Computed values

Within r2SCAN meta-GGA, neutral B in an interstitial position (Bᵢ) in Hf₃Ti₂Pt₃ (P6₃/mcm, No. 193) (simulation box of 32 atoms) is found to have a density of states N(E) averaged over approximately E_F ± 0.4 eV of 0.821 states/eV per atom.
Within DFT (PBEsol), V₈Ru (I4/mmm, No. 139) is found to have a density of states N(E) averaged over approximately E_F ± 0.4 eV of 1.196 states/eV per atom.
Within HSE06 hybrid DFT, Ti at the Sc position (Ti_Sc) (9-fold site) in Sc₅Si₂Sb (Fmmm, No. 69) (1-in-20 replacement) is found to have a density of states N(E) averaged over approximately E_F ± 0.4 eV of 0.571 states/eV per atom, a spin polarization near E_F of 37.40 %, a total spin moment m_s of the cell of 9.233 μ_B and a largest on-site spin moment of 1.263 μ_B.
Within r2SCAN meta-GGA, L12 TaRh₃ is found to have a density of states N(E) averaged over approximately E_F ± 0.4 eV of 0.569 states/eV per atom.
Within r²SCAN+rVV10, LaHfCo₁₀ (Pmmm, No. 47) is found to have a density of states N(E) averaged over approximately E_F ± 0.4 eV of 0.898 states/eV per atom, a spin polarization near E_F of -61.96 % and a largest on-site spin moment of 1.821 μ_B.
N substituting for Se in rock-salt ScSe (Fm-3m) (1 in 16) was studied in HSE06 hybrid DFT, where its density of states N(E) averaged over approximately E_F ± 0.4 eV equals 0.484 states/eV per atom.
Br at the Te position (Br_Te) (site 1 of 3) in Ba₂AlTe₄ (P2₁/m, No. 11) (1-in-16 replacement) was studied in HSE06 hybrid DFT (remark: doubtful), where its density of states N(E) averaged over approximately E_F ± 0.4 eV equals 0.111 states/eV per atom.
Within DFT (PBEsol), a neutral Si-site vacancy (V_Si) in BaCu₂Si (R3̄m, No. 166) (simulation box of 32 atoms) is found to have a density of states N(E) averaged over approximately E_F ± 0.4 eV of 0.495 states/eV per atom.